AlTi4N3 in P63/mmc, no. 194, double counting: following, bands: pbesol, kelvin: 600, wavelength: 5000 by PBEsol+DMFT at 600 K with no U on the anions, paramagnetic, from the conductivity under 0.5 eV → DMFT plasma frequency from the optical conductivity below 0.5 eV 3.11 eV
MnZn8 in I4/mmm, no. 139, double counting: fixed, kelvin: 600, wavelength: 250 by r2SCAN+DMFT at 600 K with a fixed double counting, paramagnetic, from the conductivity under 0.5 eV → DMFT plasma frequency from the optical conductivity below 0.5 eV 5.81 eV